Compound  Symmetry  System  Functional  Remark  Result
Zr2Ni4GaSb  P-3m1  neutral Ga vacancy, 32-atom cell  LDA  -  density of states within about 0.4 eV of the Fermi level 0.633 states/eV per atom
Sc4Sb3Se  Cmmm  neutral H interstitial, 32-atom cell  MS0  -  density of states within about 0.4 eV of the Fermi level 0.275 states/eV per atom
ordered Cd0.5Hg0.25Zn0.25S  P1  neutral V_{Hg}, 32 atoms per supercell, pure elements as reference  AM05  doubtful: it includes the strain energy of another functional's geometry  defect formation energy 3.15 eV
Ca6La3AlGa2N3  C2/m  -  r²SCAN  -  energy of formation -0.81 eV/atom
ordered ZrSi0.5Ge0.5O4  I-4m2  -  evGW0@r2SCAN  -  calculated band gap 7.29 eV
NbMn  Pm-3m  -  HISS  -  calculated band gap 0.00 eV
LiZnCl3  -  neutral V_{Cl} (4-fold site) in a sheet, cell size N_atoms = 40  r²SCAN  doubtful  ionization energy 5.20 eV
RbLuPo2  R-3m  -  HSE  -  bulk modulus 26 GPa
lithium sulphate  Cmcm  neutral V_{Li} (4-fold site), 42 atoms per supercell, pure elements as reference  MACE-MPA-0 (machine-learned potential)  -  defect formation energy 3.92 eV
PdAl2  Fm-3m  Ti_{Al}, 1 of 32 replaced  PET-OMAD-S (machine-learned potential)  -  substitution energy 0.72 eV
CaLaNiCu(0 1 0)  Amm2  3.9 Å thick  HSEsol  doubtful: it includes the strain energy of another functional's geometry  surface energy 0.91 J/m2
Mg4Au3As  R-3m  Zn_{Au} (14-fold site), 1 of 12 replaced  r²SCAN  -  lattice constant a 4.610 Å; lattice constant c 23.76 Å; mean distance from the doped site to its 14 nearest neighbours 3.078 Å; change in volume per atom 0.811 %
Zr2TiSnTe8  P2/m  nanosheet, N = 2 layers  HISS  -  calculated band gap 0.00 eV
In2NP  P3m1  neutral H_{i}, 32 atoms per supercell, pure elements as reference  HSE  doubtful: it includes the strain energy of another functional's geometry  defect formation energy -0.17 eV
MoSn3S4Te4  Cm  Se_{Te} (4-fold site), 1 of 8 replaced  r²SCAN  -  substitution energy -0.52 eV
ordered Cs0.5Rb0.5KPtTe2  C2  -  LDA  doubtful  hole mass (harmonic mean over directions) 0.850 m_e
Cs2K2CdAs2  R-3m  -  mBEEF  -  volume 44.5 Å³/atom
As2Se3  P-3m1  sheet, 3 layers  GLLB-SC  -  mean electron mass 0.11 m_e
ramsdellite titania  -  Mn_{Ti}, 1 of 16 replaced  HSE  -  substitution energy 4.80 eV
NaH3O2  Pbca  neutral V_{Na}, cell size N_atoms = 48  rVV10  -  mean outward shift of the defect site's first shell of neighbours 0.037 Å; largest shift of a host atom 0.205 Å
Au7CuAl2  I4/mmm  (100) surface, 4.1 Å film  GGA-PBEsol  -  surface energy 1.11 J/m2
InGaTe3  P21/c  (001) surface, 22.1 Å film  r²SCAN  -  surface energy 0.29 J/m2
HfSnS2Te2  P-3m1  -  LDA (VWN)  doubtful  density of states within about 0.4 eV of the Fermi level 0.227 states/eV per atom
Mg4Zn3  P6/mmm  In_{Mg} (14-fold site), 1 of 24 replaced  HSE  doubtful: it includes the strain energy of another functional's geometry  substitution energy 0.15 eV